{"formula": "polar Pca2_1 HfO2(001) slab between the (110) faces of two tungsten electrodes shorted together", "case": "8 cation planes thick, bcc W strained to fit the film, abrupt single-domain model, polarization counted from cubic fluorite, with 1/2 H added for each outermost cation at its top interface, at the bottom electrode", "xc": "TASK on r²SCAN+rVV10 geometries", "remark": "the same calculation in r2SCAN+rVV10 missed its lab check; includes any change in the interface's bonding", "change in electron barrier height on polarisation reversal (pointing away from the electrode minus towards it) [eV]": -0.51}
{"formula": "ferroelectric orthorhombic (Pca2_1) Hf0.5Zr0.5O2(111) sandwiched between short-circuited Rh(111) electrodes", "case": "6 cation planes thick, ordered alloy, fcc Rh strained to fit the film, abrupt single-domain model, polarization counted from cubic fluorite, with 1/2 O removed and 1/2 N added for each outermost cation at its top interface, at the top electrode", "xc": "RPBE on r²SCAN+rVV10 geometries", "remark": "the same calculation in r2SCAN+rVV10 missed its lab check; includes any change in the interface's bonding", "change in electron barrier height on polarisation reversal (pointing away from the electrode minus towards it) [eV]": 0.11}
{"formula": "a shorted capacitor of polar (Pca21) Hf0.5Zr0.5O2 (001) on Ti-ended TiN(111) and under Mo(110)", "case": "8 cation planes thick, ordered alloy, rock-salt TiN and bcc Mo strained to fit the film, abrupt single-domain model, polarization counted from cubic fluorite, at the top electrode", "xc": "r²SCAN+rVV10", "remark": "this method missed its lab check; includes any change in the interface's bonding", "change in electron barrier height on polarisation reversal (pointing away from the electrode minus towards it) [eV]": -0.14, "eff. screening length [Å]": -0.012}
{"formula": "Cu(111)/wz-Zn0.67Mg0.33O(0001)/Cu(111) heterostructure under short-circuit conditions", "case": "single-domain ordered-alloy slab with 8 cation planes, minority cations forming zigzag chains, fcc copper strained to fit the slab, atomically abrupt interfaces", "xc": "LDA on r²SCAN+rVV10 geometries", "remark": "the same calculation in r2SCAN+rVV10 missed its lab check; a band edge is near the Fermi level in r2SCAN+rVV10, so carriers may spill into the film; includes any change in the interface's bonding", "change in electron barrier height on polarisation reversal (pointing away from the electrode minus towards it) [eV]": -0.26}
{"formula": "a shorted capacitor of polar (Pca21) Hf0.5Zr0.5O2 (001) between N-ended TiN(111) electrodes", "case": "8 cation planes thick, ordered alloy, rock-salt TiN strained to fit the film, abrupt single-domain model, polarization counted from cubic fluorite, with 1/2 O added for each outermost cation at its top interface, at the bottom electrode", "xc": "LDA on r²SCAN+rVV10 geometries", "remark": "the same calculation in r2SCAN+rVV10 missed its lab check; an electrode reconstructed; includes any change in the interface's bonding", "change in electron barrier height on polarisation reversal (pointing away from the electrode minus towards it) [eV]": -2.00}
{"formula": "a shorted capacitor of wurtzite Al0.67Sc0.33N (0001) between Ti-ended TiN(111) electrodes", "case": "8 cation planes thick, ordered alloy with zigzag chains of the rarer cation, rock-salt TiN strained to fit the film, abrupt single-domain model, with Nb in place of the metal of the electrode's first plane at its top interface, at the bottom electrode", "xc": "RPBE on r²SCAN+rVV10 geometries", "remark": "the same calculation in r2SCAN+rVV10 missed its lab check; the electrode is strained by up to 5.6%; includes any change in the interface's bonding", "change in electron barrier height on polarisation reversal (pointing away from the electrode minus towards it) [eV]": -1.00}
{"formula": "TiC/o-Hf0.5Zr0.5O2/TiC stack in short circuit ((001)-oriented Pca2_1 film, C-terminated (111) electrodes)", "case": "8 cation planes thick, ordered alloy, rock-salt TiC strained to fit the film, single domain, polarization counted from cubic fluorite", "xc": "LDA on r²SCAN+rVV10 geometries", "remark": "the same calculation in r2SCAN+rVV10 missed its lab check; an electrode reconstructed; an interface reacted; includes any change in the interface's bonding", "change in electron barrier height on polarisation reversal (pointing away from the electrode minus towards it) [eV]": -0.47}
{"formula": "polar Pca2_1 ZrO2(001) slab between the (110) faces of two tungsten electrodes shorted together", "case": "8 cation planes thick, bcc W strained to fit the film, abrupt single-domain model, polarization counted from cubic fluorite, with 1/2 H added for each outermost cation at its top interface, at the top electrode", "xc": "LDA on r²SCAN+rVV10 geometries", "remark": "the same calculation in r2SCAN+rVV10 missed its lab check; includes any change in the interface's bonding", "change in electron barrier height on polarisation reversal (pointing away from the electrode minus towards it) [eV]": -0.16}
{"formula": "ZrB2(0001)/w-Al0.75Y0.25N(0001)/ZrB2(0001) junction in short circuit with B termination of both electrodes", "case": "thickness 8 cation layers, zigzag-chain ordering of the minority cation, ZrB2 in the AlB2 structure strained to the film's in-plane lattice, single domain, abrupt interfaces", "xc": "LDA on r²SCAN+rVV10 geometries", "remark": "the same calculation in r2SCAN+rVV10 missed its lab check; the electrode is strained by up to 5.6%; includes any change in the interface's bonding", "change in electron barrier height on polarisation reversal (pointing away from the electrode minus towards it) [eV]": -0.94}
{"formula": "polar Pca2_1 ZrO2(111) slab between the (0001) faces of two ruthenium electrodes shorted together", "case": "6 cation planes thick, hcp Ru strained to fit the film, abrupt single-domain model, polarization counted from cubic fluorite, with 1 O removed for each outermost cation at its top interface, at the bottom electrode", "xc": "TASK on r²SCAN+rVV10 geometries", "remark": "the same calculation in r2SCAN+rVV10 missed its lab check; includes any change in the interface's bonding", "change in electron barrier height on polarisation reversal (pointing away from the electrode minus towards it) [eV]": -0.31}
{"formula": "(001)-oriented ferroelectric PbZr0.5Ti0.5O3 film (P4mm) sandwiched between short-circuited iridium-terminated IrAl(001) electrodes", "case": "17 cation planes thick, ending in (Zr,Ti)O2, ordered alloy, CsCl-type IrAl strained to fit the film, abrupt single-domain model", "xc": "PBEsol on r²SCAN+rVV10 geometries", "remark": "the same calculation in r2SCAN+rVV10 missed its lab check; the electrode is strained by up to 5.7%; sensitive to the k-mesh; carriers spilled into the film in r2SCAN+rVV10, so barriers and fields reflect a pinned band edge, not the interface; includes any change in the interface's bonding", "change in electron barrier height on polarisation reversal (pointing away from the electrode minus towards it) [eV]": 1.19}
{"formula": "tetragonal (P4mm) PbZr0.5Ti0.5O3(001) sandwiched between short-circuited Pd(001) electrodes", "case": "17 cation monolayers, terminated by (Zr,Ti)O2 planes, ordered alloy, strained fcc Pd fitted to the film, sharp single-domain model", "xc": "PBEsol on r²SCAN+rVV10 geometries", "remark": "the same calculation in r2SCAN+rVV10 missed its lab check; sensitive to spin; includes any change in the interface's bonding", "change in electron barrier height on polarisation reversal (pointing away from the electrode minus towards it) [eV]": 1.08}
{"formula": "V(110)/wz-GaN(0001)/V(110) heterostructure under short-circuit conditions", "case": "film of 8 cation planes, bcc V electrodes strained to match it, single polarization domain", "xc": "PBEsol on r²SCAN+rVV10 geometries", "remark": "the same calculation in r2SCAN+rVV10 missed its lab check; an interface reacted; a band edge is near the Fermi level in r2SCAN+rVV10, so carriers may spill into the film; includes any change in the interface's bonding", "change in electron barrier height on polarisation reversal (pointing away from the electrode minus towards it) [eV]": -1.05}
{"formula": "polar Pca2_1 Hf0.5Zr0.5O2(001) slab between the (110) faces of two tungsten electrodes shorted together", "case": "8 cation planes thick, ordered alloy, bcc W strained to fit the film, abrupt single-domain model, polarization counted from cubic fluorite, with Ta in place of the metal of the electrode's first plane at its top interface, at the top electrode", "xc": "LDA on r²SCAN+rVV10 geometries", "remark": "the same calculation in r2SCAN+rVV10 missed its lab check; includes any change in the interface's bonding", "change in electron barrier height on polarisation reversal (pointing away from the electrode minus towards it) [eV]": -0.04}
{"formula": "MoN/o-Hf0.5Zr0.5O2/MoN stack in short circuit ((001)-oriented Pca2_1 film, Mo-terminated (0001) electrodes)", "case": "8 cation layers thick, ordered alloy, NiAs-type MoN strained to match the film, abrupt interfaces, single domain, polarization relative to cubic fluorite", "xc": "PBEsol on r²SCAN+rVV10 geometries", "remark": "the same calculation in r2SCAN+rVV10 missed its lab check; the electrode is strained by up to 8.1%; includes any change in the interface's bonding", "change in electron barrier height on polarisation reversal (pointing away from the electrode minus towards it) [eV]": -0.92}
{"formula": "polar Pca2_1 Hf0.5Zr0.5O2(001) slab between the (110) faces of two molybdenum electrodes shorted together", "case": "8 cation planes thick, ordered alloy, bcc Mo strained to fit the film, abrupt single-domain model, polarization counted from cubic fluorite, with 1/6 O removed for each outermost cation at its top interface, at the bottom electrode", "xc": "RPBE on r²SCAN+rVV10 geometries", "remark": "the same calculation in r2SCAN+rVV10 missed its lab check; includes any change in the interface's bonding", "change in electron barrier height on polarisation reversal (pointing away from the electrode minus towards it) [eV]": 0.05}
{"formula": "a shorted capacitor of polar (Pca21) Hf0.5Zr0.5O2 (111) between Ru(0001) electrodes", "case": "6 cation planes thick, ordered alloy, hcp Ru strained to fit the film, abrupt single-domain model, polarization counted from cubic fluorite, with Mo in place of all the outermost cations and 1 O added for each outermost cation at its top interface, at the top electrode", "xc": "PBEsol on r²SCAN+rVV10 geometries", "remark": "the same calculation in r2SCAN+rVV10 missed its lab check; rough, as the potential in the film isn't linear; includes any change in the interface's bonding", "change in electron barrier height on polarisation reversal (pointing away from the electrode minus towards it) [eV]": 0.17}
{"formula": "WN(0001)/w-Al0.86Sc0.14N(0001)/WN(0001) junction in short circuit with N termination of both electrodes", "case": "thickness 8 cation layers, zigzag-chain ordering of the minority cation, WN in the NiAs structure strained to the film's in-plane lattice, single domain, abrupt interfaces", "xc": "PBEsol with a finer k-mesh on r²SCAN+rVV10 geometries", "remark": "the same calculation in r2SCAN+rVV10 missed its lab check; an electrode reconstructed; includes any change in the interface's bonding", "change in electron barrier height on polarisation reversal (pointing away from the electrode minus towards it) [eV]": -0.32}
{"formula": "Pt(111)/wz-AlN(0001)/Pt(111) heterostructure under short-circuit conditions", "case": "8 cation planes thick, fcc Pt strained to fit the film, abrupt single-domain model, with 2/3 N added for each outermost cation at its top interface, at the top electrode", "xc": "RPBE on r²SCAN+rVV10 geometries", "remark": "the same calculation in r2SCAN+rVV10 missed its lab check; an electrode reconstructed; includes any change in the interface's bonding", "change in electron barrier height on polarisation reversal (pointing away from the electrode minus towards it) [eV]": 0.52}
{"formula": "polar Pca2_1 ZrO2(001) slab between the (110) faces of two molybdenum electrodes shorted together", "case": "8 cation planes thick, bcc Mo strained to fit the film, abrupt single-domain model, polarization counted from cubic fluorite, with 1/2 O removed and 1/2 N added for each outermost cation at its top interface, at the top electrode", "xc": "LDA on r²SCAN+rVV10 geometries", "remark": "the same calculation in r2SCAN+rVV10 missed its lab check; includes any change in the interface's bonding", "change in electron barrier height on polarisation reversal (pointing away from the electrode minus towards it) [eV]": 0.54}
{"formula": "ferroelectric orthorhombic (Pca2_1) Hf0.5Zr0.5O2(111) sandwiched between short-circuited Ir(111) electrodes", "case": "6 cation planes thick, ordered alloy, fcc Ir strained to fit the film, abrupt single-domain model, polarization counted from cubic fluorite, with 1 O removed for each outermost cation at its top interface, at the bottom electrode", "xc": "TASK on r²SCAN+rVV10 geometries", "remark": "the same calculation in r2SCAN+rVV10 missed its lab check; includes any change in the interface's bonding", "change in electron barrier height on polarisation reversal (pointing away from the electrode minus towards it) [eV]": -0.23}
{"formula": "HfN/o-HfO2/HfN stack in short circuit ((001)-oriented Pca2_1 film, N-terminated (111) electrodes)", "case": "8 cation monolayers, rocksalt HfN epitaxially strained to the ferroelectric, atomically sharp interfaces, monodomain, P referenced to the Fm-3m fluorite phase", "xc": "PBEsol with a finer k-mesh on r²SCAN+rVV10 geometries", "remark": "the same calculation in r2SCAN+rVV10 missed its lab check; the electrode is strained by up to 5.8%; an electrode reconstructed; includes any change in the interface's bonding", "change in electron barrier height on polarisation reversal (pointing away from the electrode minus towards it) [eV]": -0.29}
{"formula": "Ru(0001)/w-AlN(0001)/Ru(0001) junction in short circuit", "case": "8 cation planes thick, hcp Ru strained to fit the film, abrupt single-domain model, with 1/3 N removed for each outermost cation at its top interface, at the top electrode", "xc": "LDA on r²SCAN+rVV10 geometries", "remark": "the same calculation in r2SCAN+rVV10 missed its lab check; a band edge may be pinned at the Fermi level; includes any change in the interface's bonding", "change in electron barrier height on polarisation reversal (pointing away from the electrode minus towards it) [eV]": 1.78}
{"formula": "polar Pca2_1 Hf0.5Zr0.5O2(001) slab between the (110) faces of two copper electrodes shorted together", "case": "8-cation-plane slab with ordered cations, fcc Cu epitaxially strained to the slab, atomically abrupt contacts, no domain walls, zero of polarization at cubic fluorite", "xc": "r²SCAN+rVV10", "remark": "this method missed its lab check; includes any change in the interface's bonding", "change in electron barrier height on polarisation reversal (pointing away from the electrode minus towards it) [eV]": -0.48, "eff. screening length [Å]": -0.035}